DFT results

Q: What does r²SCAN+U give for ordered NiSn0.0625Si0.9375O3 [P1]?
A: The formation energy is -2.28 eV/atom.